1. (Sc, Ta) co-doped anatase TiO₂ (4 Sc_Ti + 4 Ta_Ti in 8 f.u.), minimum-energy configuration among those examined, no residual stress, sp. gr. P2/c, anatase parent-cell axes (a ≤ b): r2SCAN+rVV10 (remark: this method missed its lab check) soft-mode frequency along a 282 cm-1, soft-mode frequency along b 282 cm-1, soft-mode frequency along c 356 cm-1, soft-mode share of the ionic permittivity along a 0.21, soft-mode share of the ionic permittivity along b 0.21, soft-mode share of the ionic permittivity along c 0.12
2. the reaction CH3CH2OH* → CH2CH2OH* + H* on Mo(110): r2SCAN+rVV10//rev-vdW-DF2 (remark: not checked against measurements) reaction energy (each species adsorbed separately) -0.67 eV
3. gas-phase negative ion formation via e⁻ + MoOCl(NH₂) → MoCl(NH₂) + O⁻: B2GP-PLYP-D3(BJ)//ωB97X-D3(BJ) (remark: not checked against measurements; a ground state's spin is unsure) thermochemical threshold energy at 0 K 5.35 eV
4. beta-Si₃N₄, Feᵢ, total magnetic moment 3 μB for q = -1 and 2 μB for q = -2, metastable configuration at q = -2: hybrid DFT (HSE06) transition level above valence band (-1/-2) 5.12 eV, transition level below conduction band (-1/-2) 0.65 eV
5. low-density amorphous InGaZnO₄ (5.53 g/cm³), In atom (neighbours O at 2.04, 2.15, 2.22 and 2.35 Å; H at 1.72 Å; nearest metal Ga at 3.29 Å; 1.72 Å from the defect) at interstitial H (charge -1; as H on metal; nearest metals In at 1.7 Å, Zn at 2.7 Å, In at 2.7 Å, Zn at 3.9 Å and Ga at 3.9 Å): DFT (r2SCAN) (remark: such values missed their lab check, which had only other elements; a learned potential made the glass; usually not the lowest form at this charge; includes a lasting rearrangement of the glass) quadrupole coupling C_Q of ¹¹⁵In -486 MHz, field-gradient asymmetry η 0.09
6. gas-phase ion-pair formation e⁻ + NbEtF4 → NbEtF3⁺ + F⁻ + e⁻: r2SCAN-D4//ωB97X-D3(BJ) (remark: not checked against measurements) thermochemical threshold energy at 0 K 9.39 eV
7. wurtzite GaN [P63mc], Si on N's site, charge 0, Cs but nearly C3v symmetry, local vibrational mode: the highest of 3, mainly a stretch of Ga-Si, in a phonon gap: PBEsol at r2SCAN's lattice (remark: its lab check passed, but had no case like this) harmonic wavenumber 479 cm-1
8. wurtzite AlN [P63mc], Cd on Al's site, in the growth that favours it most, with chemical potentials relative to the elements of 0 eV for Cd and -2.23 eV for Al: r2SCAN with HSE06 band edges + a polaron self-interaction correction (remark: not converged with the cell's size; not checked against measurements) formation energy with Fermi level at valence band top (charge 0) 4.17 eV
9. vanadium on W's site in free-standing monolayer 2H-WTe2: hybrid DFT (HSE06) (remark: such values missed their lab check) transition level above valence band (0/-1) 0.56 eV, transition level below conduction band (0/-1) 0.97 eV, transition level relative to the vacuum level (0/-1) -4.44 eV
10. gaseous SiH(OH)3, name: trihydroxysilane: CCSD(T)//ωB97X-D3(BJ) (remark: not checked against measurements) vertical ionization energy 12.11 eV, adiabatic ionization energy 10.71 eV
11. glassy Si₂N₂O, one H2 molecule, passing through a ring of 5 Si, 3 N and 2 O at one periodic cell's bottleneck, centred 1.5 Å from the nearest atom of the undisturbed structure, closest contact 1.89 Å between H of the gas and O of the glass: PBE0-D3(BJ) on r2SCAN+rVV10 geometries (remark: not checked against measurements; a learned potential made the glass) barrier to permeation (highest point of the easiest path through the glass, relative to the free gas) 1.80 eV, barrier to diffusion (highest point of the easiest path through the glass, relative to the lowest site) 1.92 eV
12. bare Co(0001) vs. methylated a-SiO₂ as a SiOCH model (2.8 nm⁻² Si-CH₃, 1.4 nm⁻² OH), initial uptake of bis(ethylcyclopentadienyl)ruthenium after the inhibitor butanal (100 Pa; a layer with a one-molecule gap in each cell wherever it stays), P_prec = 10 Pa: transition-state theory on rev-vdW-DF2//r2SCAN+rVV10 (no better than guessing on published processes) (remark: this method missed its lab check on sticking probabilities; first steps on ideal surfaces, not a film's selectivity; one patch of a glass that a learned potential made; the slab may have a lower form; this approach missed its lab check on selectivity; uptake on Co(0001) is rough; uptake on SiOCH may be too high) log10 of the uptake rate on Co(0001) over that on SiOCH (250 °C) 1.5, log10 of the uptake rate on Co(0001) over that on SiOCH (350 °C) 0.5
13. SiO2 on Si(001) (model 2), O atom (bonded to 1 H at 0.96 Å and 1 Si at 1.61 Å with an angle of 124°; 3.3 Å into the amorphous SiO2 from the interface) in a stack: r2SCAN ΔSCF on HSE06 geometries (remark: atoms' shifts narrowly missed their lab check; one small model of the interface) core-level O 1s binding-energy shift (relative to the mean line inside the amorphous SiO2) -0.12 eV
14. pristine Ag(111), ordered monolayer of the carboxylic acid C19H38O2 (R-COOH → RCOO* + ½ H2, R = octadecyl), 3.97 molecules/nm², 2 per cell: optB88-vdW on rev-vdW-DF2 geometries (remark: not checked against measurements) reaction energy per molecule (from the uncoated surface and the gas, negative if favourable) -2.44 eV
15. the reaction SiClF2* → SiClF* + F* on Si-terminated IrSi(011) (axes b < a < c): rev-vdW-DF2 F-Si distance in the transition state (breaking bond) 1.93 Å, magnitude of the transition state's imaginary frequency (rigid slab) 52 cm-1, net Bader charge on the adsorbate in the transition state -0.12 e, zero-point correction to the forward barrier -0.02 eV
16. short-circuited Rh(001)/BaTiO₃(001)/Rh(001) capacitor with a tetragonal P4mm film, 16 cation planes thick, ending in TiO2 below and BaO above, fcc Rh strained to fit the film, abrupt single-domain model, polarized toward the top interface, reached by spontaneous reversal from the opposite polarity, planes counted from the interface that the polarization points away from: r2SCAN+rVV10 (remark: not checked against measurements) density of states at the Fermi level in cation plane 7 1.5e-05 per eV per cation, density of states at the Fermi level in cation plane 8 2.1e-07 per eV per cation, density of states at the Fermi level in cation plane 9 3.1e-06 per eV per cation, density of states at the Fermi level in cation plane 10 6.8e-08 per eV per cation, density of states at the Fermi level in cation plane 11 4e-05 per eV per cation, density of states at the Fermi level in cation plane 12 2.5e-06 per eV per cation
17. bulk Al2O3 [R-3c], etch reaction 1/2 Al2O3(s) + 3 CH3OH(g) → Al(OCH3)3(g) + 1.5 H2O(g): HSE06-D3(BJ)//r2SCAN+rVV10 (remark: only r2SCAN+rVV10 has a lab check's verdict) overall reaction energy per atom removed 2.59 eV
18. 3C-SiC [F-43m], N on C's site next to a vacancy of Si, 3C polytype, charge 0, spin 3/2, about C3v symmetry, nucleus: Si with 4 C at 1.84 to 1.90 Å, 1.84 Å from the atom with the most spin, mean of 6 alike: DD-PBE0 on HSE06 geometries (remark: a state with opposed spins is lower; not HSE06's ground state) net spin on the atom (in its Voronoi cell) 0.012 electrons
19. α-cristobalite SiO₂(101) surface with 4.9 single silanols/nm², etch step (*O)SiF3 + CF4(g) → *OCF3 + SiF4(g) (CF4 breaking the last Si-O back bond; once the site has reacted with 2 HF), supercell cross-section 1.63 nm²: HSE06-D3(BJ)//r2SCAN+rVV10 computed gap of the thin slab with its surface states (before the step) 7.73 eV, highest occupied level of the slab (before the step, relative to vacuum) -9.20 eV, lowest unoccupied level of the slab (before the step, relative to vacuum) -1.47 eV, computed gap of the thin slab with its surface states (at the transition state) 3.37 eV, computed gap of the thin slab with its surface states (after the step, with any gaseous product gone) 7.70 eV, highest occupied level of the slab (after the step, with any gaseous product gone, relative to vacuum) -9.03 eV
20. surface reaction Ir(CH₂CHCH₂)(ads) + O(ads) → Ir(CH₂CHCH)(ads) + OH(ads) on Ir(111): RPBE//rev-vdW-DF2 activation barrier from the separately adsorbed reactants 1.74 eV
21. Si [Fd-3m], cleavage on the (210) plane, cut between atomic planes 0.61 Å apart: DFT (r2SCAN) traction (at a rigid opening of 0.15 Å) 12.1 GPa, traction (at a rigid opening of 0.3 Å) 20.5 GPa, traction (at a rigid opening of 0.45 Å) 26.0 GPa, traction (at a rigid opening of 0.6 Å) 29.1 GPa, traction (at a rigid opening of 0.8 Å) 30.6 GPa, traction (at a rigid opening of 1.05 Å) 28.8 GPa
22. pristine Cu(100), ordered monolayer of the carboxylic acid C11H5F17O2 (R-COOH → RCOO* + ½ H2, R = 1H,1H,2H,2H-perfluorodecyl): r2SCAN+rVV10 on rev-vdW-DF2 geometries (remark: this kind of calculation missed its lab check) packing density with the lowest energy per molecule (out of 2.25, 2.63 and 3.16) 2.25 molecules/nm²
23. freestanding Hf₀.₅Zr₀.₅O₂ membrane with (110) faces and 8 cation layers, derived from the polar oIII polymorph (Pca2_1), spontaneous polarization along c, Hf and Zr on alternating atomic planes, substitutional NH on O sites at 3 per 37 Å² of each surface: one-shot HSE06 on r2SCAN+rVV10 orbitals and geometries (remark: not checked against measurements; sensitive to the arrangement of H; the k-mesh can miss a band edge) ionisation energy (mean of both faces) 6.02 eV, electron affinity (mean of both faces) 1.34 eV, computed band gap (counting any surface states) 4.67 eV
24. amorphous SiC:H with a hydrogen content of 42 at.% (simulation cell Si₄₀C₄₄H₆₀), reaction Si-Si + NH3 → Si-NH2 + H-Si of one molecule with one Si-Si bond, at one 2.39 Å bond picked for a low transition state, with the attacked Si bonded to 2 C and 2 Si, and the leaving Si to 1 H, 2 C and 1 Si at angles of 98°, 116° and 116° to the bond: r2SCAN on r2SCAN+rVV10 geometries (remark: the same calculation in r2SCAN+rVV10 missed its lab check on reaction energies; the glass is a bond-switching model) reaction energy (from the free gas and the empty glass, negative if favourable) 0.15 eV
25. an isolated pair of neutral Tc and Pb atoms, lowest electronic state found, classical scattering by the repulsive part of the potential, by centre-of-mass energy: scalar-relativistic MP2 (remark: not checked against measurements; less sure, as one determinant describes the pair poorly) momentum-transfer cross section (at 100 eV) 5.68 Å², momentum-transfer cross section (at 300 eV) 3.67 Å², momentum-transfer cross section (at 1000 eV) 2.11 Å², momentum-transfer cross section (at 3000 eV) 1.18 Å²
26. hexagonal La₂O₃ [P3̄m1, no. 164], N(O)–V(O) pair, lowest-energy configuration for each charge state: DFT (r2SCAN) (remark: not checked against measurements) relaxation volume (charge +1, Fermi level at the valence band top) 4.1 Å³, relaxation volume (charge +1, Fermi level at the conduction band bottom) 4.4 Å³, slope of the formation energy with tensile biaxial strain in the (001) plane (charge +1, Fermi level at the valence band top) 48 meV/%, slope of the formation energy with tensile strain under uniaxial stress along [100] (charge +1, Fermi level at the valence band top, minimum over orientations) -2 meV/%, slope of the formation energy with tensile strain under uniaxial stress along [100] (charge +1, Fermi level at the valence band top, maximum over orientations) 15 meV/%
27. baddeleyite-type HfO₂, F(O)–Nᵢ pair, lowest-energy configuration for each charge state: hybrid DFT (HSE06) (remark: the pair may not be bound; not checked against measurements) lowest principal value of the elastic dipole (positive if it expands the crystal) (charge +2, Fermi level at the valence band top) -2.8 eV, middle principal value of the elastic dipole (positive if it expands the crystal) (charge +2, Fermi level at the valence band top) 8.4 eV, highest principal value of the elastic dipole (positive if it expands the crystal) (charge +2, Fermi level at the valence band top) 13.1 eV
28. clean Si0.5Ge0.5(001)-2×1, band of the symmetric As-H stretch of AsH2 bonded to Si (one mode per cell) at the reacting site after the step AsH3(g) → AsH2* + H* (at the two atoms of one dimer (bare Si and bare Si)), 2.5 nm² cell: r2SCAN+rVV10 (remark: the product may have lower forms) harmonic wavenumber 2122 cm-1, anharmonic wavenumber (Morse estimate) 2040 cm-1, harmonic wavenumber with D in place of H 1511 cm-1
29. SiH₂I₂ on Si-terminated tetragonal MoSi₂(112): detailed balance with unit sticking on rev-vdW-DF2 (remark: this method missed its lab check on binding energies) log10 of the desorption rate constant in s⁻¹ (200 °C) 10.6, log10 of the desorption rate constant in s⁻¹ (300 °C) 11.6, log10 of the desorption rate constant in s⁻¹ (400 °C) 12.3
30. bare Ru(0001) surface, reaction Hf(MeCp)2Me(OMe) → C14H19HfO* + H* (by C-H scission; Hf(MeCp)2Me(OMe) = methoxo(methyl)bis(methylcyclopentadienyl)hafnium) at a full inhibitor layer of 3-hexyne (bound by hexyne → C6H9* + ½ H2; 3.2 per nm²), less one molecule per cell,, simulation cell cross-section 1.57 nm²: r2SCAN+rVV10 reacting C-H distance at the transition state 1.65 Å, reacting H-Ru distance at the transition state 1.73 Å, reacting C-Ru distance at the transition state 2.43 Å
31. a shorted capacitor of tetragonal (P4mm) BaTiO3 (001) between VN(001) electrodes, 17 cation planes thick, ending in BaO, rock-salt VN strained to fit the film, abrupt single-domain model: r2SCAN+rVV10 (remark: not checked against measurements; carriers spilled into the film in r2SCAN+rVV10, so barriers and fields reflect a pinned band edge, not the interface) out-of-plane zero-field polarization of the structure in the film's middle 38.5 μC/cm², electric displacement field in the film's middle 39.3 μC/cm²
32. non-polar orthorhombic (Pbcn) Hf0.5Zr0.5O2 with Si on 3.12% of the cation sites, stress-free, one quasi-random Zr16Hf15SiO64 cell: DFT-PBEsol (remark: not checked against measurements) computed band gap (counting any defect levels) 4.21 eV